β-Ga2O3, N substitutional on O neighboring a Li substitutional on Ga (N_O–Li_Ga), charge +1, spin 1, on the Ga site with 4 O at a mean 1.84 Å and the O site with 3 Ga at a mean 1.91 Å, about C1 symmetry, nucleus: O with 3 Ga at 1.84 to 1.92 Å, 2.61 Å from the atom with the most spin | r2SCAN on HSE06 geometries (remark: in a test radical the isotropic part was over 25% off the all-electron value) | isotropic part of the ¹⁷O hyperfine tensor: -8.96 MHz | A_dip(¹⁷O) (A∥ = A_iso + 2A_dip): -2.48 MHz